compound	space group	case	theory	remark	result
gaseous Si(CF3)Cl	-	name: chloro(trifluoromethyl)silicon	B2GP-PLYP-D3(BJ)//ωB97X-D3(BJ)	-	AEA 1.75 eV
dissociation of adsorbed CpH into adsorbed Cp and H on Mo(111)	-	-	harmonic transition-state theory on RPBE//rev-vdW-DF2	-	log10 kf(200 °C) in s⁻¹ 8.9; log10 kf(300 °C) in s⁻¹ 9.6; log10 kf(400 °C) in s⁻¹ 10.2; log10 of the site-normalized backward rate constant in s⁻¹ at unit coverages, 300 °C 1.2; log10 of the reaction probability per incident gas molecule at 300 °C -0.1
indium gallium oxide (amorphous, 3 In per 1 Ga)	-	In atom (bonded to 5 O and 1 H; to 6 O without the defect; 1.95 Å from the defect) at an O vacancy holding two H (charge 0; as two H on metals; the missing O was bonded to 2 In and 2 Ga; nearest metals Ga at 2.1 Å, In at 2.1 Å, Ga at 2.2 Å, In at 2.5 Å and Ga at 3.3 Å)	HSE06 on r²SCAN geometries	such values missed their lab check, which had only other elements; a learned potential made the glass	C_Q(¹¹⁵In) -216 MHz
SiO2(101) (α-cristobalite, 4.9 NH2/nm²)	-	band of the antisymmetric N-H stretch of NH2 bonded to Hf and Si (one mode per cell) at the reacting site after the step N-H* + HfCl4 → N-HfCl3* + HCl, 1.6 nm² cell	PBEsol	one of several forms of this termination; the product may have lower forms	mean bond length ⟨r⟩ of the stretching bonds 1.030 Å
reduced-density amorphous InGaZnO4 (ρ = 5.53 g cm⁻³)	-	O atom (bonded to 1 In, 1 Ga and 1 Zn; 2.96 Å from the defect) at an O vacancy holding one H (charge -1; as H on metal; the missing O was bonded to 1 Ga and 2 Zn; nearest metals Zn at 1.8 Å, Zn at 2.5 Å, Ga at 2.7 Å, Zn at 3.4 Å and Ga at 3.8 Å)	LAK on r²SCAN geometries	such values missed their lab check; a learned potential made the glass; metals trap two of the electrons, and in HSE06 such forms are almost never as stable as charge +1	electric quadrupole coupling constant C_Q of the O-17 nucleus 3.18 MHz
F-terminated α-Al2O3(0001) (15.3 F/nm²)	-	top Al atom (originally bonded to 3 O and 3 F) carrying 1 NMe2 (the surface has 1 F fewer), 1.37 nm² cell	r²SCAN+rVV10	-	QTAIM charge of the Al atom 2.59 e; sum of the Bader charges of the ligands -0.77 e; outward shift of the Al atom 0.11 Å; shortest bond distance from the Al atom to the surface 1.77 Å; CN of Al to the surface (remaining bonds, excluding ligands) 5
ZB GaN containing 4.17% boron (cation basis)	-	stress-free, one quasi-random Ga46B2N48 cell	HSE06 on r²SCAN+rVV10 geometries	not checked against measurements	ΔEv relative to wurtzite (anion alignment) 0.00 eV; E_CBM − E_CBM(wurtzite), aligned at the anions -0.18 eV
entrance-channel complex of the gas-phase Si(OCH3)3(CH2CH2CH3) + Si(O)(OSiH3)3 → Si(OCH3)3(CHCH2CH3) + Si(OH)(OSiH3)3 reaction	-	doublet; second reactant: a molecular model of a non-bridging oxygen, which is an Si-O radical; surface modeled: silica	PW6B95-D3(BJ)//ωB97X-D3(BJ)	not checked against measurements	relative enthalpy ΔH at 298 K (isolated reactants taken as zero) -50.7 kJ/mol
cyclo[CH2CHCHCHCHCH] adsorbed on Ni(111)	-	-	rev-vdW-DF2	this method missed its lab check	ΔEf [CH4(g)/H2(g) reference] 4.74 eV
the first intermediate in the aqueous cleavage of the Si-O bond of Si(OH)F2-OH by acid hydrolysis with H3O⁺	-	3 further explicit waters, etchant at 1 mol/L, associative path; at this point: adduct	B3LYP-D4/C-PCM	-	interatomic distance r(Si-O) for the bond to the departing group 1.646 Å
gas-phase reaction GeMe(NMe2)3 → Ge(NMe2)3 + Me	-	-	a collision-limit estimate on CCSD(T)//PBE0-D3(BJ)	not checked against measurements	maximum possible log10 k∞ at 200 °C, k∞ in s⁻¹ -17.2; maximum possible log10 k∞ at 300 °C, k∞ in s⁻¹ -10.9; maximum possible log10 k∞ at 400 °C, k∞ in s⁻¹ -6.6
single gas-phase pair of neutral Ne and La atoms	-	lowest electronic state found	scalar-relativistic r²SCAN	-	E_HOMO at R = 0.5 Å -2.80 eV; E_HOMO at R = 0.6 Å -3.28 eV; E_HOMO at R = 0.7 Å -3.30 eV; E_HOMO at R = 0.8 Å -3.19 eV; E_HOMO at R = 0.9 Å -3.07 eV; E_HOMO at R = 1 Å -3.04 eV
ScAl7N8	Cm	interstitial O, an ordered alloy	HSE06	a lower state may be missing; a charge may not be stable; the carriers may be the host's own; the host's gap may be too narrow; this method missed its lab check	(2+/+) level relative to the valence band maximum 0.00 eV; (2+/+) level's depth below the conduction band minimum 5.37 eV
amorphous MoO3 with 4.1 OH per nm² (a model of molybdenum's native oxide)	-	reaction C2H5O* → C2H4O + H* at a full inhibitor layer of ethanol (bound by EtOH + OH* → C2H5O* + H2O; 3.4 per nm²), 1.46 nm² cell	r²SCAN+rVV10	this method missed its lab check on layers' densities and losses; one patch of a glass that a learned potential made	reaction energy to the separated products 1.26 eV
Si–N bond cleavage by HF together with H3O⁺ in the silicon nitride cluster model Si(NH2)(OH)2-N(SiH3)2 in aqueous solution	-	3 further explicit waters, etchant at 1 mol/L, its parts already together, associative path	PBE0-D3(BJ)/SMD//B3LYP-D4	this method missed its lab check	relative Gibbs energy of the pre-reactive complex (25 °C, separated reactants as zero) -19.3 kJ/mol; Gibbs free energy of the first transition state (Si-F bond formation and H transfer) relative to the separated reactants at 25 °C -1.2 kJ/mol; relative Gibbs energy of intermediate 1 (adduct, 25 °C, separated reactants = 0) -38.6 kJ/mol; ΔG‡(TS2, H transfer) measured from the separated reactants at 25 °C -15.0 kJ/mol; second-intermediate free energy referenced to the free reactants (adduct, 25 °C) -43.1 kJ/mol; Gibbs free energy of TS3 (Si-N bond cleavage) relative to the separated reactants at 25 °C -28.7 kJ/mol
cubic scandium oxide	-	Al substitutional on Sc, in its lowest form at each charge	DD-r²SCAN	not checked against measurements	P_min (q = 0), lowest principal value of the elastic dipole tensor Pij (P > 0 for expansion) -10.7 eV; intermediate eigenvalue of the elastic dipole tensor in charge state 0 (positive for lattice expansion) -10.7 eV; highest principal component of the elastic dipole tensor, P_max (charge state 0, positive for expansion of the host) -8.9 eV